Q: What does DFT-LDA give for cobalt digermanide (CoGe<sub>2</sub>) [I4/mcm]?
A: The DOS within ~0.4 eV of E<sub>F</sub> is 0.436 states/eV per atom.